## Ga3B2NAs4 (R3m)
PET-MAD-S 1.6 (machine-learned potential) results
formation energy per atom: -0.08 eV/atom